Calculated properties

Crystal & Symmetry & System & Functional & Remark & Result \\
\hline
In8N5P3 & Pm & point defect Cu(i)[0], 32-atom cell & HISS & - & density of states within about 0.4 eV of the Fermi level 0.063 states/eV per atom \\
(11-20) Sc4Au2CuGa surface & R-3m & 9.4 Å film & HSE & - & work function 3.7 eV \\
HfNb2Se6 & C2/m & - & HSE06+D3(BJ) & - & computed band gap 0.0 eV \\
tin ditelluride (SnTe2) & R-3m & - & SCAN+rVV10 & - & energy of formation -0.1 eV/atom \\
Ti2NiPd3Si2Ge2 & C2 & - & PET-OMat-S (machine-learned potential) & - & volume 15 Å³/atom \\
TiMnRhGe & F-43m & (110) surface, 10.5 Å film & HSE & doubtful & largest spin moment on one atom 3.892 μB \\
CrPt5 & - & (010) slab, about 12 Å thick & mBEEF & - & density of states within about 0.2 eV of the Fermi level 1.130 states/eV per atom; spin polarisation near the Fermi level 38.77 %; largest spin moment on one atom 3.017 μB \\
HfCrCo & Amm2 & point defect Va(Hf)[0] (next to 5 Co, 7 Cr and 4 Hf), 36-atom cell & r²SCAN & - & density of states within about 0.4 eV of the Fermi level 1.040 states/eV per atom \\
(001) Zr2InN surface & Cmcm & 6.9 Å film & HSEsol & - & computed band gap 0.0 eV \\
Sc4PN3 & Pm-3m & - & PET-OMat-S (machine-learned potential) & doubtful: the cell and its end members may not have kept one structure & energy of mixing from ScN and ScP in the Fm-3m structure 345.6 meV/atom \\
(110) LaY3Ag2 surface & P4/mmm & 7.6 Å film & r²SCAN & - & mean distance to the nearest neighbour 3.117 Å; distance between the film's outermost nuclei 5.203 Å; shortest distance between two atoms 3.021 Å \\
RbGaPH & P3m1 & point defect Ba(Rb), 1 in 9 & HSE & doubtful: it includes the strain energy of another functional's geometry & substitution energy 0.4 eV \\
Sc6N5 & C2/m & - & GGA-PBEsol & - & elastic Debye temperature 811.5 K \\
(010) AgTl2CrCl6 surface & C2/m & 13.8 Å film & r²SCAN & - & largest spin moment on one atom 2.932 μB \\
Zn3HgSe4 & Cm & - & MACE-MPA-0 (machine-learned potential) & - & bulk modulus 51 GPa \\
In3Al2P4As & C2 & (100) surface, 18.2 Å film & r2SCAN+D3(BJ) & - & ionization energy 4.7 eV \\
CsTe2O6 & Fd-3m & point defect N(i)[0], 36-atom cell, from the pure elements & PET-OMat-S (machine-learned potential) & - & defect formation energy 2.7 eV \\
Ca2AgIn & Fm-3m & point defect Au(Ag), 1 in 8 & HSE & - & substitution energy -0.7 eV \\
NaLiMn2Cl6 & R3 & - & LDA & - & energy of formation -1.4 eV/atom \\
(11-20) TaNbC2 surface & R3m & 7.7 Å film & PET-OMAD-S (machine-learned potential) & - & surface energy 3.3 J/m2 \\
ZnTiSiO5 & Cc & point defect Al(Si), 1 in 4 & GGA-PBEsol & - & substitution energy 2.5 eV \\
(100) Cs2TlVSe4 surface & I-42m & 12.7 Å film & WC & doubtful: it includes the strain energy of another functional's geometry & surface energy 0.1 J/m2 \\
MgZnS2 & I-42d & point defect Mg(Zn)[0], 32-atom cell & GW (G₀W₀@r2SCAN) & - & computed widest gap near the Fermi level 4.339 eV; computed gap between filled and empty levels 4.339 eV \\
MgSc4Ag & P4/mmm & - & r²SCAN & - & density of states within about 0.2 eV of the Fermi level 1.679 states/eV per atom \\
SrLa2InN & P2/m & Pb substituting for In, 1 in 6 & GGA-PBEsol & - & density of states within about 0.4 eV of the Fermi level 0.556 states/eV per atom \\
InGa5Te3Se3 & Cm & freestanding sheet, 1 layer & MS-PBEl & doubtful & ionization energy 5.2 eV \\
(100) Sr2CaZn9 surface & C2/m & 13.5 Å film & HSE & - & computed band gap 0.0 eV \\
alpha-cesium tetraiodocadmate & - & point defect Va(I)[0] (3-fold site), 28-atom cell & r²SCAN & - & net spin moment of the cell 1 μB; largest spin moment on one atom 0.307 μB \\
PdNi2Ge2 & P1 & point defect Au(Pd) (12-fold site), 1 in 6 & WC & doubtful: it includes the strain energy of another functional's geometry & substitution energy 1.0 eV \\
alpha-magnesium chloride & R-3m & - & HLE16 & - & mean electron mass 0.56 m_e \\
stannite-type Cu2CdSnTe4 & - & point defect In(Cd), 1 in 4 & HSE & - & computed widest gap near the Fermi level 0.414 eV; computed gap between filled and empty levels 0.000 eV \\
(100) GaAl4P4As surface & Imm2 & 7.8 Å film & r²SCAN & - & surface energy 1.0 J/m2 \\